Simulation summary

GGA-PBEsol predicts that Sn2SiGeO8 (space group Immm) has a hole effective mass (harmonic mean over directions) of 1.336 mₑ.
r²SCAN predicts that Ge₄Se₃S (space group Cmc2₁, No. 36) has a hole effective mass (harmonic mean over directions) of 0.383 mₑ.
GGA-PBEsol gives YScAl₂N₄ (space group Pmm2, No. 25) (-1.5% biaxial strain in the (100) plane) a hole effective mass (harmonic mean over directions) of 0.460 mₑ.
r²SCAN predicts that CO₂ (space group P6₂22, No. 180) (at 3 GPa) (remark: doubtful) has a hole effective mass (harmonic mean over directions) of 1.687 mₑ.